Calculated properties

gaseous As(O)H2, name: dihydridooxoarsenic / ωB97M-V//ωB97X-D3(BJ) (remark: spin-contaminated) / As 4p weight in the hole orbital created by vertical ionization: 55 % / O 2p weight in the hole orbital created by vertical ionization: 17 % / As 4s weight in the hole orbital created by vertical ionization: 13 % / H 1s weight in the hole orbital created by vertical ionization: 12 %